When the reaction O-SiCl3* + H2O + pyridine → O-SiCl2(OH)* + pyridine·HCl (co-reactant's ligand exchange; following O-H* + SiCl4 → O-SiCl3* + HCl; the grafted Si is bonded to one O of the surface) on (101) surface of α-cristobalite SiO2 with 4.9 Q³ silanols per nm² (1.63 nm² cell) is calculated with HSE06-D3(BJ)//r²SCAN+rVV10 (remark: not checked against measurements), the co-adsorption energy of both molecules before reaction (negative if bound) is -1.76 eV, the reaction energy (from the separated reactants to the separated products) is -0.67 eV, the reaction energy (from the separated reactants to the separated products, at the best site found) is -0.90 eV, the reaction energy (from the separated reactants to the adsorbed products, before desorption) is -2.18 eV and the desorption energy of the gaseous product is 1.52 eV.